| formula | space group | case | method | defect formation energy E_form of a closely spaced antisite pair [eV] |
|---|---|---|---|---|
| Cu3Si | Pm-3m | Cu and Si on each other's sites, charge: 0 | r2SCAN | 0.62 |
| ordered In0.25Al0.75P | P-43m | Al_In + In_Al antisite pair, charge: 0 | r2SCAN | -0.06 |
| TaPd | P4/nmm | Pd_Ta + Ta_Pd antisite pair, charge: 0 | r2SCAN | 1.89 |
| La2Au3Ga4Sn | P-4m2 | Ga_Sn + Sn_Ga antisite pair, charge: 0 | r2SCAN | -0.04 |
| Sr5Sn2As6 | Pbam | As and Sn on each other's sites, charge: 0 | r2SCAN+rVV10 | 2.10 |
| Lu2Cu2O5 | Pna21 | Cu and Lu on each other's sites, charge: 0 | r2SCAN | 1.81 |
| Sr3Cu2Cd2As4 | P-3m1 | Cd_Cu + Cu_Cd antisite pair, charge: 0 | r2SCAN | 0.62 |
| Ba2SrCu3F14 | C2/c | Ba_Sr + Sr_Ba antisite pair, charge: 0 | r2SCAN | 0.80 |